First-principles data

Compound; Symmetry; Method; Hole effective mass mh* harmonically averaged over directions [m₀]; Hill shear modulus [GPa]; E_Hill [GPa]; C11 [GPa]; C12 [GPa]
AgCuAl2Te4; I-42m, tetragonal; DFT (r2SCAN); 0.288; 21.44; 56.64; 71.21; 45.27
ordered BeSn0.5Ge0.5As2; I-4, tetragonal; DFT-PBEsol; 0.161; 47.20; 115.8; 116.0; 49.63